Computed values

CoSnO₄ (space group #2) was studied in r²SCAN+U+rVV10, where its formation energy per atom equals -1.38 eV atom⁻¹.
CaMn₂GeN₄ (space group #1) was studied in DFT (r2SCAN), where its formation energy per atom equals -0.63 eV atom⁻¹.
The (011̄2) surface plane of chromia (space group #167) was studied in r²SCAN+U, where its IP equals 5.43 eV.
NaRuO₃ (space group #148) was studied in DFT (r2SCAN), where its site magnetic moment (max.) equals 1.40 μB, its saturation magnetic polarisation Js equals 0.00 T and its ferromagnetic stabilization energy relative to the lowest competing magnetic order equals -208 meV per magnetic atom.
Within DFT (r2SCAN), MnFeRu₄Sn₂ (space group #123) is found to have a bulk modulus of 210 GPa.
Within r²SCAN+rVV10, BiNbSb₂Te₆ (space group #149) is found to have a ρ of 6.83 g/cm3, an energy above the convex hull of competing phases of 56 meV per atom, a cohesive energy of 3.23 eV atom⁻¹ and a density of states at the Fermi level of 0.10 per eV per atom.
Al₃MoSi₂O₁₀ (space group #6) was studied in DFT (r2SCAN), where its G-modulus equals 80 GPa and its Young modulus equals 206 GPa.
Within DFT (r2SCAN), CaMn₂Si₂ (space group #139) is found to have a site magnetic moment (max.) of 3.47 μB, a saturation magnetic polarisation Js of 0.00 T, a Fermi-level spin polarization magnitude of 0.00 % and a ferromagnetic stabilization energy relative to the lowest competing magnetic order of -191 meV per magnetic atom.
MnB₃ (space group #12) was studied in DFT (r2SCAN), where its bulk modulus equals 259 GPa.
Within r²SCAN+rVV10, LaSnTaO6 (space group Pc) is found to have a V/N of 13.1 Å³/atom.
HgNi4O5 (space group P63/mmc) was studied in r²SCAN+U, where its formation energy per atom equals -1.06 eV atom⁻¹.
Within DFT (r2SCAN), Ni₃Al₄Ge₃ (space group #229) is found to have a G-modulus of 40 GPa and a Young modulus of 107 GPa.
Within DFT (r2SCAN), Ca₂Gd₂O₅ (space group #12) is found to have a ρ of 6.14 g/cm3, an energy above the convex hull of competing phases of 59 meV per atom and a cohesive energy of 6.37 eV atom⁻¹.
Within hybrid DFT (HSE06), Bi₄MnFe₃O₁₂ (space group #9) is found to have a calculated Eg of 2.32 eV.
Within r²SCANh, GaTiSbO6 (space group P42nm) is found to have a net magnetization of 0.00 μB/atom.
The (202̄1) surface plane of Ti₃Fe₃GaGe₂ (space group #189) was studied in DFT (r2SCAN), where its γ_surf equals 1.98 J/m².